## Fe$_{5}$Ni$_{2}$ (I4/mmm, no. 139)
DFT-r2SCAN results
remark: the magnetic order is undecided
magnetic moment per atom: 2.16 Bohr magnetons per atom

## AsTeSe$_{2}$ (P1, no. 1)
HSEsol results
magnetic moment per atom: 0.00 Bohr magnetons per atom

## Ba$_{2}$Ni$_{2}$Cu (R$\bar{3}$m, no. 166)
r²SCAN+rVV10 results
magnetic moment per atom: 0.00 Bohr magnetons per atom

## pyrite-type MgSe2 (Pa-3)
DFT-r2SCAN results
magnetic moment per atom: 0.00 Bohr magnetons per atom

## ThRu$_{3}$Si$_{2}$ (P6/mmm, no. 191)
DFT-r2SCAN results
magnetic moment per atom: 0.00 Bohr magnetons per atom

## AlSiO$_{3}$ (P$\bar{3}$1m, no. 162)
DFT-r2SCAN results
magnetic moment per atom: 0.00 Bohr magnetons per atom

## Li3YS3 (R-3)
DFT-r2SCAN results
magnetic moment per atom: 0.00 Bohr magnetons per atom

## SrAg$_{2}$ (Imma, no. 74)
revTPSS results
magnetic moment per atom: 0.00 Bohr magnetons per atom

## CuAu-ordered In$_{0.5}$Al$_{0.5}$As (P$\bar{4}$m2, no. 115)
HSEsol results
magnetic moment per atom: 0.00 Bohr magnetons per atom

## Ce$_{6}$GaS$_{12}$ (R$\bar{3}$, no. 148)
r²SCAN+rVV10 results
remark: the magnetic order is undecided
magnetic moment per atom: 0.16 Bohr magnetons per atom

## ordered ScMg$_{0.5}$Zn$_{1.5}$ (P$\bar{3}$m1, no. 164)
DFT-r2SCAN results
magnetic moment per atom: 0.00 Bohr magnetons per atom

## ScTi$_{5}$N$_{6}$ (C2/m, no. 12)
DFT-r2SCAN results
magnetic moment per atom: 0.00 Bohr magnetons per atom

## Fe$_{3}$Ni$_{2}$ (P4/mmm, no. 123)
DFT-r2SCAN results
magnetic moment per atom: 1.95 Bohr magnetons per atom
observed: Fe0.6Ni0.4 (alloy, Fm-3m): saturation moment per atom = 1.82 μB

## Cs$_{4}$BaV$_{6}$O$_{18}$ (R3c, no. 161)
r²SCAN+U results
magnetic moment per atom: 0.00 Bohr magnetons per atom

## ThTe3 (P21/m)
HSE06+D3 results
magnetic moment per atom: 0.00 Bohr magnetons per atom

## Dy$_{6}$NpO$_{12}$ (R$\bar{3}$, no. 148)
DFT-r2SCAN results
remark: 4f moments left out; the magnetic order is undecided
magnetic moment per atom: 0.05 Bohr magnetons per atom